First-principles data

At the r²SCAN+rVV10 level, GdSbTe3 (R3m) shows an absolute local spin moment on Gd including SOC of 7.01 μ_B.
According to DFT-r2SCAN, Cu$_2$LaBa$_2$TlO$_7$ (Pmm2) has an absolute local spin moment on Cu including SOC of 0.49 μ_B.
According to DFT-r2SCAN, Pt$_2$O$_2$F$_3$ (C2/c) has an absolute local spin moment on Pt including SOC of 0.23 μ_B.
According to r²SCAN+U, PuRhPbO$_6$ (P$\bar{3}$1c) has an absolute local spin moment on Pu including SOC of 1.38 μ_B.
At the DFT-r2SCAN level, Pt$_4$PdTi$_5$ (P4/mmm) shows an absolute local spin moment on Ti including SOC of 0.60 μ_B.
At the DFT-r2SCAN level, Pd$_3$Mn$_2$Sb (P$\bar{3}$m1) shows an absolute local spin moment on Mn including SOC of 4.20 μ_B and a total spin magnetization with SOC of 4.35 μB per formula unit.
According to DFT-r2SCAN, Co$_4$TaSc (F$\bar{4}$3m) has an absolute local spin moment on Sc including SOC of 0.25 μ_B, an absolute local spin moment on Ta including SOC of 0.37 μ_B, an absolute local spin moment on Co including SOC of 1.39 μ_B and a total spin magnetization with SOC of 4.28 μB per formula unit.
According to DFT-r2SCAN, SrCa2NpN4 (Imma) has an absolute local spin moment on Np including SOC of 0.96 μ_B.